Computed values

Task: estimate the r2SCAN meta-GGA result for RhBaTeO6 (P312, trigonal).
Answer: rms displacement at 298 K (Ba, c) 0.079 Å, rms displacement at 298 K (Ba, perpendicular to c) 0.102 Å, rms displacement at 298 K (Rh, c) 0.080 Å, rms displacement at 298 K (Rh, perpendicular to c) 0.065 Å, rms displacement at 298 K (Te, c) 0.079 Å and rms displacement at 298 K (Te, perpendicular to c) 0.065 Å

Q: What does r2SCAN meta-GGA give for AgHfO5P (C2/c, monoclinic)?
A: The rms displacement at 298 K (P, a) is 0.072 Å, the rms displacement at 298 K (P, b) is 0.065 Å, the rms displacement at 298 K (P, c) is 0.085 Å, the rms displacement at 298 K (O, a) is 0.102 Å, the rms displacement at 298 K (O, b) is 0.092 Å and the rms displacement at 298 K (O, c) is 0.104 Å.

Task: estimate the r2SCAN meta-GGA result for Be2SnGeAs4 (I-4).
Answer: rms displacement at 298 K (Be, c) 0.093 Å, rms displacement at 298 K (Be, perpendicular to c) 0.095 Å, rms displacement at 298 K (Sn, c) 0.083 Å, rms displacement at 298 K (Sn, perpendicular to c) 0.083 Å, rms displacement at 298 K (Ge, c) 0.080 Å and rms displacement at 298 K (Ge, perpendicular to c) 0.081 Å

Q: What does r2SCAN meta-GGA give for Al4CdP4Se (R3m, rhombohedral)?
A: The rms displacement at 298 K (Se, c) is 0.088 Å and the rms displacement at 298 K (Se, perpendicular to c) is 0.120 Å.

Task: estimate the r2SCAN+rVV10 result for AgGaTe2 (R3m).
Answer: rms displacement at 298 K (Ag, c) 0.193 Å, rms displacement at 298 K (Ag, perpendicular to c) 0.221 Å, rms displacement at 298 K (Ga, c) 0.136 Å, rms displacement at 298 K (Ga, perpendicular to c) 0.137 Å, rms displacement at 298 K (Te, c) 0.136 Å and rms displacement at 298 K (Te, perpendicular to c) 0.162 Å

Q: What does r2SCAN meta-GGA give for TaLiTeO6 (R3, rhombohedral)?
A: The rms displacement at 298 K (Li, c) is 0.147 Å, the rms displacement at 298 K (Li, perpendicular to c) is 0.102 Å, the rms displacement at 298 K (Ta, c) is 0.052 Å, the rms displacement at 298 K (Ta, perpendicular to c) is 0.052 Å, the rms displacement at 298 K (Te, c) is 0.047 Å and the rms displacement at 298 K (Te, perpendicular to c) is 0.050 Å.

Task: estimate the r2SCAN meta-GGA result for Sr3V2O3S4 (P63).
Answer: rms displacement at 298 K (Sr, c) 0.121 Å, rms displacement at 298 K (Sr, perpendicular to c) 0.112 Å, rms displacement at 298 K (V, c) 0.085 Å, rms displacement at 298 K (V, perpendicular to c) 0.095 Å, rms displacement at 298 K (O, c) 0.127 Å and rms displacement at 298 K (O, perpendicular to c) 0.119 Å

Task: estimate the r2SCAN+rVV10 result for AlScAg2Se4 (Pmn2_1, orthorhombic).
Answer: rms displacement at 298 K (Al, a) 0.134 Å, rms displacement at 298 K (Al, b) 0.135 Å, rms displacement at 298 K (Al, c) 0.135 Å, rms displacement at 298 K (Se, a) 0.158 Å, rms displacement at 298 K (Se, b) 0.146 Å and rms displacement at 298 K (Se, c) 0.147 Å

Q: What does r2SCAN meta-GGA give for InZnON (Pmc2_1, orthorhombic)?
A: The rms displacement at 298 K (O, a) is 0.088 Å, the rms displacement at 298 K (O, b) is 0.082 Å, the rms displacement at 298 K (O, c) is 0.084 Å, the rms displacement at 298 K (N, b) is 0.085 Å and the rms displacement at 298 K (N, c) is 0.081 Å.

Q: What does r2SCAN meta-GGA give for ε-silver vanadium oxide (C2/m, monoclinic)?
A: The rms displacement at 298 K (Ag, a) is 0.118 Å, the rms displacement at 298 K (Ag, b) is 0.101 Å, the rms displacement at 298 K (Ag, c) is 0.115 Å, the rms displacement at 298 K (V, a) is 0.088 Å, the rms displacement at 298 K (V, b) is 0.066 Å and the rms displacement at 298 K (V, c) is 0.078 Å.

Task: estimate the r2SCAN meta-GGA result for SrSbO2F (P2_1/m, monoclinic).
Answer: rms displacement at 298 K (O, a) 0.156 Å, rms displacement at 298 K (O, b) 0.090 Å, rms displacement at 298 K (O, c) 0.111 Å, rms displacement at 298 K (F, a) 0.117 Å, rms displacement at 298 K (F, b) 0.112 Å and rms displacement at 298 K (F, c) 0.136 Å

Task: estimate the r2SCAN meta-GGA result for BeAg2GeS4 (I-4, tetragonal).
Answer: rms displacement at 298 K (Ag, c) 0.167 Å, rms displacement at 298 K (Ag, perpendicular to c) 0.151 Å, rms displacement at 298 K (Be, c) 0.108 Å, rms displacement at 298 K (Be, perpendicular to c) 0.107 Å, rms displacement at 298 K (Ge, c) 0.091 Å and rms displacement at 298 K (Ge, perpendicular to c) 0.091 Å

Task: estimate the r2SCAN+rVV10 result for PdAs2F12 (P-1, triclinic).
Answer: rms displacement at 298 K (Pd, a) 0.100 Å, rms displacement at 298 K (Pd, b) 0.098 Å, rms displacement at 298 K (Pd, c) 0.104 Å, rms displacement at 298 K (As, a) 0.104 Å, rms displacement at 298 K (As, b) 0.098 Å and rms displacement at 298 K (As, c) 0.104 Å

Task: estimate the r2SCAN+rVV10 result for Mg4Te3S (Pmm2).
Answer: rms displacement at 298 K (Mg, a) 0.135 Å, rms displacement at 298 K (Mg, b) 0.131 Å, rms displacement at 298 K (Mg, c) 0.141 Å, rms displacement at 298 K (Te, a) 0.128 Å, rms displacement at 298 K (Te, b) 0.122 Å and rms displacement at 298 K (Te, c) 0.132 Å

Task: estimate the r2SCAN+rVV10 result for InLaBa2S5 (Cmc2_1, orthorhombic).
Answer: rms displacement at 298 K (Ba, a) 0.092 Å, rms displacement at 298 K (Ba, b) 0.109 Å, rms displacement at 298 K (Ba, c) 0.109 Å, rms displacement at 298 K (La, a) 0.082 Å, rms displacement at 298 K (La, b) 0.105 Å and rms displacement at 298 K (La, c) 0.103 Å

Q: What does r2SCAN meta-GGA give for GeO2 (germanium dioxide) (Ama2, orthorhombic)?
A: The rms displacement at 298 K (Ge, a) is 0.094 Å, the rms displacement at 298 K (Ge, b) is 0.095 Å, the rms displacement at 298 K (Ge, c) is 0.098 Å, the rms displacement at 298 K (O, a) is 0.127 Å, the rms displacement at 298 K (O, b) is 0.130 Å and the rms displacement at 298 K (O, c) is 0.123 Å.

Task: estimate the r2SCAN meta-GGA result for Tl3PO4 (P63).
Answer: rms displacement at 298 K (Tl, c) 0.158 Å, rms displacement at 298 K (Tl, perpendicular to c) 0.150 Å, rms displacement at 298 K (P, c) 0.110 Å, rms displacement at 298 K (P, perpendicular to c) 0.125 Å, rms displacement at 298 K (O, c) 0.149 Å and rms displacement at 298 K (O, perpendicular to c) 0.161 Å

Q: What does r2SCAN meta-GGA give for phase III sodium sulfate?
A: The rms displacement at 298 K (O, a) is 0.141 Å, the rms displacement at 298 K (O, b) is 0.134 Å and the rms displacement at 298 K (O, c) is 0.127 Å.

Task: estimate the r2SCAN+U result for FeMn3O8 (P6_3mc, hexagonal).
Answer: rms displacement at 298 K (Mn, c) 0.064 Å, rms displacement at 298 K (Mn, perpendicular to c) 0.053 Å, rms displacement at 298 K (Fe, c) 0.058 Å, rms displacement at 298 K (Fe, perpendicular to c) 0.063 Å, rms displacement at 298 K (O, c) 0.073 Å and rms displacement at 298 K (O, perpendicular to c) 0.067 Å

Task: estimate the r2SCAN meta-GGA result for Ag3NSeO3 (R3c).
Answer: rms displacement at 298 K (O, c) 0.162 Å and rms displacement at 298 K (O, perpendicular to c) 0.137 Å

Task: estimate the r2SCAN meta-GGA result for RbGeIO6 (P312, trigonal).
Answer: rms displacement at 298 K (Rb, c) 0.104 Å, rms displacement at 298 K (Rb, perpendicular to c) 0.143 Å, rms displacement at 298 K (Ge, c) 0.099 Å, rms displacement at 298 K (Ge, perpendicular to c) 0.066 Å, rms displacement at 298 K (I, c) 0.091 Å and rms displacement at 298 K (I, perpendicular to c) 0.062 Å

Task: estimate the r2SCAN+rVV10 result for SnCdAg2Se2S2 (Fmm2, orthorhombic).
Answer: rms displacement at 298 K (S, a) 0.127 Å, rms displacement at 298 K (S, b) 0.178 Å and rms displacement at 298 K (S, c) 0.139 Å

Task: estimate the r2SCAN meta-GGA result for In2AuCuS4 (Fmm2, orthorhombic).
Answer: rms displacement at 298 K (In, a) 0.115 Å, rms displacement at 298 K (In, b) 0.116 Å, rms displacement at 298 K (In, c) 0.118 Å, rms displacement at 298 K (S, a) 0.111 Å, rms displacement at 298 K (S, b) 0.120 Å and rms displacement at 298 K (S, c) 0.108 Å

Q: What does r2SCAN meta-GGA give for Ga3SiCN3 (Pm, monoclinic)?
A: The rms displacement at 298 K (Ga, a) is 0.056 Å, the rms displacement at 298 K (Ga, b) is 0.056 Å, the rms displacement at 298 K (Ga, c) is 0.055 Å, the rms displacement at 298 K (Si, a) is 0.051 Å, the rms displacement at 298 K (Si, b) is 0.051 Å and the rms displacement at 298 K (Si, c) is 0.051 Å.